DFT results

According to r2SCAN, the neutral point defect V<sub>Sn</sub> in alpha-Sn<sub>2</sub>Co<sub>3</sub> (Wyckoff position 4c at (0.39, 0.25, 0.65), Sn-rich limit) (remark: ends as Co on Sn's site beside a vacancy of Co) has an E<sub>form</sub> of 0.88 eV.
According to r2SCAN, L21 AlTiCu<sub>2</sub>(110) (AlTiCu2 termination above AlTiCu2) has a mean tensile surface stress (τ<sub>11</sub> + τ<sub>22</sub>)/2 of 2.3 N/m.
According to r2SCAN, the Li<sub>Ga</sub>–Cd<sub>Ga</sub> center in GaN (gallium nitride) has a (2-/3-) triple acceptor level above the valence band of 1.54 eV.
At the DD-RSH-CAM level, the point defect Pt<sub>i</sub> in beta-Si<sub>3</sub>N<sub>4</sub> [P6<sub>3</sub>/m] (remark: further charges may be stable) shows a (3+/2+) triple donor level above the valence band of 0.12 eV, a (3+/2+) triple donor level below the conduction band of 6.79 eV, a (2+/+) double donor level above the valence band of 1.36 eV, a (2+/+) double donor level below the conduction band of 5.55 eV, a (+/0) donor level above the valence band of 2.65 eV and a (+/0) donor level below the conduction band of 4.26 eV.
At the r2SCAN+rVV10 level, tetragonal C<sub>12</sub>H<sub>16</sub>AgClN<sub>4</sub>O<sub>6</sub>(001) [P-42<sub>1</sub>c] (2 H termination above 2 H (out of H<sub>2</sub>O<sub>2</sub>), 2 C (out of C<sub>2</sub>N<sub>2</sub>), 2 H, C<sub>2</sub>O (out of C<sub>4</sub>O), a half layer of H, 2 C (out of C<sub>4</sub>O), 2 N (out of C<sub>2</sub>N<sub>2</sub>), 2 O (out of H<sub>2</sub>O<sub>2</sub>) and AgCl) shows a surface energy per unit area of 0.27 J/m2.
At the r2SCAN+rVV10 level, the (001) surface of ScAsS3 [Pnma] (ending in S over As) shows a mean tensile surface stress (τ<sub>11</sub> + τ<sub>22</sub>)/2 of 0.3 N/m.
At the r2SCAN with HSE06 band edges level, interstitial O in MgZnO2 [P3m1] (in the growth that favours it most) (remark: further charges may be stable) shows a formation energy with the Fermi level at midgap of 2.79 eV.
According to r2SCAN, cubic intermetallic Nb<sub>6</sub>RuPd(100) [Pm-3] (a half layer of Nb termination above Nb<sub>2</sub>Ru and, on the other side, a half layer of Nb termination above Nb<sub>2</sub>Pd) has an average surface energy of 2.62 J/m2 and a mean direction-averaged surface stress (tensile positive) of 2.7 N/m.